First-principles data

Al atom inserted into amorphous ZnSnO3, midgap Fermi level
functional: PBEsol on r2SCAN geometries
remark: not checked against measurements; a learned potential made the glass
q of the most stable charge state: 3 e